Ga5As4Sb in Imm2 (on the lattice of Al5As4Sb) was studied in hybrid DFT (HSE06), where its calculated band gap equals 0.84 eV.